First-principles data

Q: What does DFT-r2SCAN give for O10 Ru2 Ta3 in P42/mnm?
A: The density is 8.86 g/cm³, the cohesive energy is 6.72 eV/atom and the states at Fermi level is 0.171 per eV per atom.

Task: estimate the DFT-r2SCAN result for Cu4 Mg1 Th1 in F-43m.
Answer: shear modulus 41.9 GPa and Young's modulus 111 GPa

Task: estimate the DFT-r2SCAN result for a (001)-oriented surface of N7 Pa5 Te3 in P4/nmm.
Answer: work function 5.93 eV

Q: What does r2SCAN+rVV10 give for interstitial H in In2BiTe in R-3m?
A: The binding energy of one added H atom is -0.80 eV, the volume that one added H atom takes up is 10.1 Å³ and the change of the cell's net moment with one H atom added is 0.00 μB.